Simulation summary

## Al₃B₅As₈ (Pmm2, #25)
optB88-vdW results
remark: doubtful: it includes the strain energy of another functional's geometry
formation energy: 0.38 eV/atom